Simulation summary

monoclinic hafnium(IV) oxide, Ru interstitial defect, μ_tot(q = +4) = 2 μB, μ_tot(q = +3) = 1 μB by DD-r²SCAN (remark: an unsure charge correction; such values missed their lab check) -> spectral width of the emission at T = 0 K (e⁻ capture, initial q = +4) 0.52 eV
beta-Si3N4 (P63/m), Re on Si's site, net spin 0 μB at charge -1 and 1 μB at charge -2, in a metastable form at charge -1 by r2SCAN (remark: one charge is never the lowest (negative U); such values missed their lab check) -> spectral width of the emission at T = 0 K (e⁻ capture, initial q = -1) 0.49 eV, spectral width of the emission at T = 0 K (h⁺ capture, initial q = -2) 0.50 eV
4H-carborundum, Si-site Pd, hexagonal Si site, spin moment 0 μB in charge state +2 and 1 μB in charge state +1 by r2SCAN (remark: such values missed their lab check) -> spectral width of the emission at T = 0 K (e⁻ capture, initial q = +2) 0.33 eV
diamond cubic Si (Fd-3m), Al on Si's site next to a vacancy of Si, net spin 2 μB at charge -1 and 1 μB at charge -2 by r2SCAN (remark: the spin is unsure; it has rearranged away from the named sites; such values missed their lab check) -> spectral width of the emission at T = 0 K (h⁺ capture, initial q = -2) 0.07 eV